With r2SCAN+D3(BJ)+SOC, we obtain for Ga4TeSeS2 (P3m1) a formation energy of -0.64 eV/atom.